First-principles data

Q: What does r2SCAN give for N at the coincidence boundary between Cu (111) and Mo (110) (solute coverage 1 atom per 1.11 nm², 10:8 coincidence cell, 5.3° rotation, Mo strained 0.3% and -1.7%) (remark: not checked against measurements; an idealized interface, with no sites tried inside the Mo; the conductor would break within itself first)?
A: The free-surface segregation energy from an interstitial site in bulk Cu (negative if bound) (solute on the Mo fracture surface) is -3.80 eV.